{"formula": "near-interface Si vacancy in a pseudomorphic Si0.75Ge0.25/Si(001) heterostructure", "case": "distance from interface 1 into the Si0.75Ge0.25: 3.4 Å", "xc": "HSE06", "remark": "one site in one model; one charge is only metastable; a nearby site is lower; a lower state of another sort isn't counted; this method missed its lab check", "trap energy ET − EV for the +1/0 transition, with respect to the Si0.75Ge0.25 valence band [eV]": -0.20}
{"formula": "a Si vacancy near the interface of HfO2/SiO2 on Si0.75Ge0.25(001) strained to Si", "case": "4.5 Å into the Si0.75Ge0.25 from interface 4, the lower (001) face of Si0.75Ge0.25 against SiO2, at a site bonded to 1 Ge + 3 Si", "xc": "TASK", "remark": "one site in one model; one charge is only metastable; includes a wider rearrangement of the stack; not converged with the cell's size; the same calculation in HSE06 missed its lab check", "trap energy ET − EV for the +2/+1 transition, with respect to the Si0.75Ge0.25 valence band [eV]": -0.50, "trap energy ET − EV for the +1/0 transition, with respect to the Si0.75Ge0.25 valence band [eV]": -0.20}
{"formula": "silicon vacancy near the interface between SiO2 and Si0.75Ge0.25(110) strained to the Si lattice", "case": "at a depth of 6.5 Å in the Si0.75Ge0.25 from interface 2, with 2 Ge + 2 Si as nearest neighbors", "xc": "TASK", "remark": "one site in one model; one charge is only metastable; a nearby site is lower; a lower state of another sort isn't counted; the same calculation in HSE06 missed its lab check", "trap energy ET − EV for the -1/-2 transition, with respect to the Si0.75Ge0.25 valence band [eV]": 0.88}